ordered BiSbS₁.₅Te₀.₅Se (No. 6) by DFT-LDA (remark: doubtful: it includes the strain energy of another functional's geometry) => Bi₂Sb₂S₃Te₃–Bi₂Sb₂S₃Se₃ mixing energy (R3m endmembers as reference) 3.461 meV/atom